## Zr4CoAg (space group I422)
EAM (force field) results
bulk modulus B0: 115 GPa

## NbAg3S4 (space group P-43m, #215)
DFT-PBEsol results
bulk modulus B0: 30 GPa